- O segregated at the Σ5 (210)[001] symmetric tilt grain boundary in fcc Rh, most stable solute configuration, Γ = 1/0.81 atoms/nm²: r2SCAN meta-GGA nearest Rh neighbour distance from the O solute 1.99 Å, Q_Bader(O solute) -0.91 e, atomic volume of the O solute (Voronoi) 11.3 Å3